| Compound | Space group | Case | Theory | Remark | Energy per atom referenced to the P63mc atomic arrangement [meV per atom] |
|---|---|---|---|---|---|
| ordered GaTe0.5Se0.5 | No. 164 | P-3m1 ordered phase, 0% dissimilar pairs | SCAN+rVV10 | - | 1.042 |
| ordered GaTe0.5S0.5 | No. 187 | P3m1 ordered phase, 0% dissimilar pairs | DFT-LDA | doubtful: it includes the strain energy of another functional's geometry | -0.401 |
| SrCaNI | No. 187 | P3m1 ordered phase, 100% dissimilar pairs | PBEsol+D3 | doubtful: it includes the strain energy of another functional's geometry | 0.044 |
| ordered Hf0.5Ti0.5As0.5Sb0.5 | No. 156 | P3m1 ordered phase, 38% dissimilar pairs | r2SCAN+rVV10 | doubtful: it includes the strain energy of another functional's geometry | -111.3 |